Calculated properties

Compound & System & Functional & Remark & Result \\
\hline
a-HfO2 with a surface OH coverage of 6.7 per nm² & reaction [C8H17O3P]* + HfCl4 → Cl* + [C8H17O3P]HfCl3* at a full inhibitor layer of octylphosphonic acid (bound by OctPO3H2 + OH* → PC8H17O3* + H* + H2O; 5.0 per nm²), 1.19 nm² cell, gas at 10 Pa & transition-state theory on optB88-vdW//r2SCAN+rVV10 & not checked against measurements; one patch of a glass that a learned potential made; the product can fall back, so it assumes a further step that takes 1 s; the reference layer relaxed to a lower form; the top may be a constrained point on the way into the layer; with estimated vibrations & common logarithm of the net per-site reaction rate in s⁻¹ at 150 °C, competition from other reactions ignored -22.6; common logarithm of the net per-site reaction rate in s⁻¹ at 250 °C, competition from other reactions ignored -21.0; common logarithm of the net per-site reaction rate in s⁻¹ at 350 °C, competition from other reactions ignored -19.9 \\
bare TiN(100) & reaction [C3H3N2]* + Ru(EtCp)2 → EtCp* + [C3H3N2]Ru(EtCp)* (Ru(EtCp)2 = bis(ethylcyclopentadienyl)ruthenium) at a full inhibitor layer of imidazole (bound by imidazole → C3H3N2* + ½ H2; 3.9 per nm²), 1.78 nm² cell, gas at 10 Pa & transition-state theory on r2SCAN+rVV10 & not checked against measurements; from a constrained structure, not a true saddle; other bonds change too; the product can fall back, so it assumes a further step that takes 1 s; with estimated vibrations & common logarithm of the net per-site reaction rate in s⁻¹ at 150 °C, competition from other reactions ignored -10.1; common logarithm of the net per-site reaction rate in s⁻¹ at 250 °C, competition from other reactions ignored -9.2; common logarithm of the net per-site reaction rate in s⁻¹ at 350 °C, competition from other reactions ignored -9.9 \\
clean Cu(111) & reaction C6H5S* + H2 → PhSH + H* at a full inhibitor layer of benzenethiol (bound by PhSH → C6H5S* + ½ H2; 5.4 per nm²), 1.48 nm² cell, gas at 10 Pa & transition-state theory on rev-vdW-DF2//r2SCAN+rVV10 & r2SCAN+rVV10 missed its lab check on layers' densities and losses; a higher saddle may lie on the way; may be too slow, as its settled product isn't used; the loss may only thin the layer & common logarithm of the net per-site reaction rate in s⁻¹ at 150 °C, competition from other reactions ignored -8.1; common logarithm of the net per-site reaction rate in s⁻¹ at 250 °C, competition from other reactions ignored -5.9; common logarithm of the net per-site reaction rate in s⁻¹ at 350 °C, competition from other reactions ignored -4.5; common logarithm of the net per-site reaction rate in s⁻¹ at 450 °C, competition from other reactions ignored -3.4 \\
clean W(110) & reaction SiH2(NEt2)2 → SiH(NEt2)2* + H* (SiH2(NEt2)2 = bis(diethylamino)silane) at a full inhibitor layer of butanethiol (bound by BuSH → C4H9S* + ½ H2; 6.1 per nm²), less one molecule per cell,, 1.48 nm² cell, gas at 10 Pa & transition-state theory on rev-vdW-DF2//r2SCAN+rVV10 & not checked against measurements; from a constrained structure, not a true saddle; the final products' energy is unknown; the inhibitors move aside, over an unknown barrier; the reference layer relaxed to a lower form; the top may be a constrained point on the way into the layer; with estimated vibrations & common logarithm of the net per-site reaction rate in s⁻¹ at 150 °C, competition from other reactions ignored -40.8; common logarithm of the net per-site reaction rate in s⁻¹ at 250 °C, competition from other reactions ignored -33.6; common logarithm of the net per-site reaction rate in s⁻¹ at 350 °C, competition from other reactions ignored -28.6 \\
a-SiO2 with a surface OH coverage of 4.1 per nm² & reaction O-[C3H9Si]* + LaCp3 → O-La(C5H5)2* + [C3H9Si]C5H5 (LaCp3 = tris(cyclopentadienyl)lanthanum) at a full inhibitor layer of (dimethylamino)trimethylsilane (bound by SiMe3(NMe2) + H* → SiC3H9* + C2H7N; 2.8 per nm²), 1.45 nm² cell, gas at 10 Pa & transition-state theory on ωB97M-V//r2SCAN+rVV10 & not checked against measurements; a higher saddle may lie on the way; from a constrained structure, not a true saddle; one patch of a glass that a learned potential made; the slab has a lower form; the true top may be higher; with estimated vibrations & common logarithm of the net per-site reaction rate in s⁻¹ at 150 °C, competition from other reactions ignored -18.9; common logarithm of the net per-site reaction rate in s⁻¹ at 250 °C, competition from other reactions ignored -15.6; common logarithm of the net per-site reaction rate in s⁻¹ at 350 °C, competition from other reactions ignored -13.3 \\
clean Ru(0001) & reaction RuO4 → RuO3* + O* at a full inhibitor layer of ethanethiol (bound by EtSH → C2H5S* + ½ H2; 6.3 per nm²), 1.57 nm² cell, gas at 10 Pa & transition-state theory on rev-vdW-DF2//r2SCAN+rVV10 & not checked against measurements; each molecule is taken to wait as the bound ion; from a constrained structure, not a true saddle; the adsorbed precursor is ionized, so this holds only at about one per cell; the inhibitors move aside, over an unknown barrier; the rate leaves out the wait in a deeper state, so may be far too fast; the top may be a constrained point on the way into the layer; with estimated vibrations & common logarithm of the net per-site reaction rate in s⁻¹ at 150 °C, competition from other reactions ignored -1.3; common logarithm of the net per-site reaction rate in s⁻¹ at 250 °C, competition from other reactions ignored -0.9; common logarithm of the net per-site reaction rate in s⁻¹ at 350 °C, competition from other reactions ignored -0.7 \\
a-Si3N4 slab terminated by NH2 (4.3 nm⁻²) and NH (4.3 nm⁻²) & reaction N-H* + SiCl4 → N-SiCl3* + HCl, 1.16 nm² cell, gas at 10 Pa & transition-state theory on optB88-vdW//r2SCAN+rVV10 & r2SCAN+rVV10 missed its lab check on sticking probabilities; a lower path may exist; an adduct forms first, over the path's highest saddle; includes a surface proton's move; its edge-sharing tetrahedra may be unusually reactive; one patch of a glass that a learned potential made; the adsorbed by-product has given its proton to another atom; the slab has a lower form & common logarithm of the net per-site reaction rate in s⁻¹ at 150 °C, competition from other reactions ignored 3.2; common logarithm of the net per-site reaction rate in s⁻¹ at 250 °C, competition from other reactions ignored 2.6; common logarithm of the net per-site reaction rate in s⁻¹ at 350 °C, competition from other reactions ignored 2.2; common logarithm of the net per-site reaction rate in s⁻¹ at 450 °C, competition from other reactions ignored 1.9 \\